DFT results

Calculations on a self-supporting film (orientation (10-10), thickness 1.12 nm) of hexagonal Pd2Si (P-62m, No. 189) (14 atomic layers thick, Pd surface and Si subsurface layers on each side, 0.34 Å apart before relaxation) with PBEsol on rescaled r2SCAN geometries (remark: this method missed its lab check on elements' work functions) yield a work function of 4.81 eV. Calculations on an adlayer of CH3C on Si-terminated TiSi(210) (axes b < c < a) (0.97 nm² cell) with rev-vdW-DF2 yield a work function at an adsorbate density of 7.2 nm⁻² of 3.65 eV, a q_Bader per adsorbate (average, 7.2 nm⁻²) of -1.37 e, a work function at an adsorbate density of 8.2 nm⁻² of 3.29 eV and a q_Bader per adsorbate (average, 8.2 nm⁻²) of -1.61 e. Calculations on an adlayer of CH2CHCHCH2 on Rh(111) (1.01 nm² cell) with rev-vdW-DF2 yield a work function at an adsorbate density of 4.0 nm⁻² of 3.94 eV and a q_Bader per adsorbate (average, 4.0 nm⁻²) of -0.31 e. With rev-vdW-DF2, we obtain for the CH/MoSi2(110) adlayer (tetragonal, Mo/Si-terminated substrate) (simulation cell of 1.25 nm² in the surface plane) a work function at an adsorbate density of 0.8 nm⁻² of 4.39 eV, a q_Bader per adsorbate (average, 0.8 nm⁻²) of -1.76 e, a work function at an adsorbate density of 2.4 nm⁻² of 4.33 eV, a q_Bader per adsorbate (average, 2.4 nm⁻²) of -1.73 e, a work function at an adsorbate density of 5.6 nm⁻² of 4.39 eV and a q_Bader per adsorbate (average, 5.6 nm⁻²) of -1.68 e. Calculations on initially bare Pt(111), after adsorbing 15.0 Cl per nm² (0.80 nm² cell) with rev-vdW-DF2//r2SCAN+rVV10 (remark: a rebuilt layer, which a real surface needn't reach; r2SCAN+rVV10 missed its lab check on level shifts; r2SCAN+rVV10's magnetism here may be an artefact) yield a work function Φ of 7.01 eV and a work-function difference, modified minus unmodified surface of 1.08 eV. With rev-vdW-DF2//r2SCAN+rVV10, we obtain for the clean W(110) surface after uptake of 14.2 O atoms/nm² (lateral cell area of 0.85 nm²) (remark: r2SCAN+rVV10 missed its lab check on level shifts) a work function Φ of 6.50 eV and a work-function difference, modified minus unmodified surface of 1.50 eV. Calculations on an isolated [100] nanowire with a diameter of 0.79 nm, made of tetragonal TiAl3 (I4/mmm, No. 139) (D022 structure, 12 atoms per repeat, as Al9Ti3) with r²SCAN (remark: this method missed its lab check on elements' work functions; magnetic here, unlike the bulk, perhaps spuriously) yield a work function of 3.81 eV. With rev-vdW-DF2, we obtain for an adlayer of tmeda on Si-terminated CoSi2(111) (1.49 nm² cell, tmeda: tetramethylethylenediamine) (remark: lies above a mixture of thinner and denser layers in rev-vdW-DF2) a work function at an adsorbate density of 2.0 nm⁻² of 3.06 eV and a q_Bader per adsorbate (average, 2.0 nm⁻²) of -0.05 e. With PBEsol on rescaled r2SCAN geometries, we obtain for a self-supporting film (orientation (100), thickness 0.45 nm) of cubic NiSi2 (Fm-3m, No. 225) (3-layer slab, Si-terminated on both sides) (remark: this method missed its lab check on elements' work functions) a work function of 4.74 eV. With r2SCAN+rVV10, we obtain for a full inhibitor layer of 1-octanethiol (bound by OctSH → C8H17S* + ½ H2) on bare Mo(110) (1.54 nm² cell, 5.9 molecules per nm²) a work function Φ of 2.61 eV. With r2SCAN+rVV10, we obtain for one Au atom on free-standing graphene with a trivacancy (where it lands, in a periodic sheet of 69 atoms) a WF, atom side of 4.36 eV. Calculations on pseudomorphic Zr/Nb(100) (3-layer film) with r2SCAN+rVV10 yield a work function Φ of 4.02 eV, a shortest distance between the first layer and substrate Nb atoms of 2.98 Å, an absolute value of the Hirshfeld-projected spin moment per atom, top layer of 0.57 Bohr magnetons and a surface d-band center vs. E_F, top layer of 1.42 eV. With r2SCAN+rVV10, we obtain for a coherent epitaxial Zn layer on clean TiN(100) (overlayer coverage Θ = 1 monolayer) a work function Φ of 4.28 eV, a shortest distance between the first layer and substrate N atoms of 2.19 Å, an average Bader charge of the first-layer atoms of 0.03 e and an absolute value of the Hirshfeld-projected spin moment per atom, top layer of 0.00 Bohr magnetons. Calculations on a full inhibitor layer of aniline (bound by aniline + OH* → C6H6N* + H2O) on native-oxide model for ruthenium consisting of a disordered RuO2 layer on Ru(0001) with 3.8 OH per square nanometre (1.57 nm² surface unit cell, packing density 3.8 molecules/nm²) with r2SCAN+rVV10 (remark: one patch of a glass that a learned potential made; sensitive to the site) yield a work function Φ of 4.06 eV. With r2SCAN+rVV10, we obtain for a zirconium film strained to the in-plane lattice constant of monolayer MoS2 (2-layer film) a work function Φ of 4.12 eV, a shortest distance between the first layer and substrate S atoms of 2.59 Å, an absolute value of the Hirshfeld-projected spin moment per atom, top layer of 1.06 Bohr magnetons and a surface d-band center vs. E_F, top layer of 1.48 eV. Calculations on a free-standing 1.29 nm thick (100) film of NiAl (Pm-3m) (9 atomic layers, both faces Al-terminated, with 6.1 N atoms/nm² adsorbed in an ordered layer on the top face) with PBEsol on rescaled r2SCAN geometries (remark: this method missed its lab check on elements' work functions) yield an average work function of the top and bottom surfaces of 4.00 eV.